| Formula | Symmetry | Case | Functional | Remark | CBM depth below vacuum [eV] |
|---|---|---|---|---|---|
| Ga2AlAsSe3(010) surface | Cm | 9.7 Å thin film | WC | doubtful: the cell's symmetry or starting geometry may have kept it from a lower structure | 4.25 |
| In3Al2As4Sb | Imm2 | (010) surface, 4.3 Å film | HSEsol+SOC | - | 3.49 |